{"formula": "kullerudite (nickel diselenide)", "xc": "r2SCAN meta-GGA", "average self-force constant of Ni [N/m]": 96, "average self-force constant of Se [N/m]": 133}
{"formula": "fluorite-type PtIn₂", "xc": "r2SCAN meta-GGA", "average self-force constant of Pt [N/m]": 125, "average self-force constant of In [N/m]": 100}